- CuGa2PSeS [C2221]: PET-OMAD-S (machine-learned potential) bulk modulus 77 GPa
- Zr2ZnAl [Amm2], (010) surface, 5.0 Å film: HSE computed E_gap 0.00 eV
- rhombohedral scandium molybdenum oxide (ScMoO₂) [R3̄m]: CHGNet 0.3.0 (machine-learned potential) bulk modulus 94 GPa
- monoclinic gallium aluminum nitride (Ga₅AlN₆) [Pm], neutral Ga vacancy (site 5 of 5), 24-atom cell: r²SCAN average outward movement of the atoms coordinating the defect site 0.188 Å, largest displacement of a host atom 0.226 Å
- tetragonal ZrAu intermetallic [P4/mmm], Au-site Pt, 1 in 16: r2SCAN+SOC density of states N(E) averaged over approximately EF ± 0.4 eV 0.962 states/eV per atom
- Ti2AgAl3 [P3m1], (11-20) surface, 5.8 Å film: HSE12s computed E_gap 0.00 eV
- tetragonal FeBi₂ intermetallic [I4/mcm], (101) surface, 10.9 Å film: WC total magnetic moment per atom 0.81 μ_B/atom
- monoclinic Ca₂In₂Bi₃ intermetallic [C2/m]: PET-OMAD-S (machine-learned potential) (remark: doubtful: it relaxed to a cell whose proportions differ from the given one's by over 8%) formation energy -0.42 eV atom⁻¹